bare (-111) surface of monoclinic ZrO2, Cl atom (bonded to 2 Zr of the surface) of reacted GeCl4 (split into Cl3Ge (on O and Zr) and Cl (on Zr)), adsorption density 0.75 nm⁻²
functional: HSE06 ΔSCF on r2SCAN+rVV10 geometries
remark: its lab check passed, but had no case like this; other products may be lower
Cl 2p3/2 core ionization energy (relative to the vacuum level of the surface with no adsorbate, calibrated using one experimental peak): 203.32 eV

bare (-111) surface of monoclinic HfO2, Cl atom (bonded to 2 Hf of the surface) of reacted SiH3Cl (split into SiH3 (on O) and Cl (on Hf)), adsorption density 0.76 nm⁻²
functional: PBEsol ΔSCF on r2SCAN+rVV10 geometries
remark: its lab check passed, but had no case like this; other products may be lower
Cl 2p3/2 core ionization energy (relative to the vacuum level of the surface with no adsorbate, calibrated using one experimental peak): 203.47 eV

β-Si3N4(0001) slab terminated by 6.0 NH2 and 6.0 NH per square nanometer of surface, Cl atom (in a molecule with no bond to the surface; bonded to Cl; accepting an H bond from N) of intact adsorbed Cl2, adsorption density 0.67 nm⁻²
functional: HSE06 ΔSCF on r2SCAN+rVV10 geometries
remark: its lab check passed, but had no case like this; less sure, as electrons probably drifted into a level that the hole pulls down; a charge-transfer final state, so the main line may lie higher
Cl 2p3/2 core ionization energy (relative to the vacuum level of the surface with no adsorbate, calibrated using one experimental peak): 203.77 eV

bare W(110), Cl atom (bonded to Ti, and to W of the surface; one of 4 alike) of intact adsorbed TiCl4, coverage 0.88 per nm²
functional: RPBE ΔSCF on r2SCAN+rVV10 geometries
remark: its lab check passed, but had no case like this; at best metastable, as a reacted form is lower
Cl 2p3/2 BE (vs. EF, one-point calibration to experiment): 198.82 eV

hydroxylated wurtzite ZnO(0001), with 5.6 bridging OH per nm², Cl atom (in AlCl2; bonded to Al, and to Zn of the surface) of reacted AlCl3 (split into AlCl2 (on O and Zn) and Cl (on Zn)), coverage 0.92 per nm²
functional: PBEsol ΔSCF on r2SCAN+rVV10 geometries
remark: its lab check passed, but had no case like this; the slab has an unscreened polarization field; the slab's own field lowers the top's lines by roughly 0.2 eV against the substrate's; other products may be lower
Cl 2p3/2 core ionization energy (relative to the vacuum level of the surface with no adsorbate, calibrated using one experimental peak): 202.78 eV